* half-Heusler HfPtGe: HSE06 calculated minimum direct energy gap 1.98 eV, calculated SOC-corrected band gap 1.38 eV
* KNiZnGa4 [#123]: r2SCAN net spin moment 0.0 μ_B/atom
* Ta2Co2GeSi [P21/m], (20-1) surface, no spin: r2SCAN work function φ 4.4 eV
* ThNbC2 [#62]: PBEsol specific surface energy of the easiest face in its most favourable termination 1.04 J m⁻², work function of the most stable termination of the lowest-energy surface 2.72 eV